First-principles data

Within HSE06, Cl substituting for O paired with Sc substituting for Zr in monoclinic zirconia (P21/c, #14) (charge -1, spin 1/2, on the O site with 3 Zr at a mean 2.09 Å, about C1 symmetry, nucleus: Zr with 7 O at 2.03 to 2.30 Å, 4.0 Å from the atom with the most spin) (remark: not checked against measurements) is found to have a quadrupolar coupling constant of ⁹¹Zr of -27.4 MHz and an EFG asymmetry (Vxx − Vyy)/Vzz of 0.52.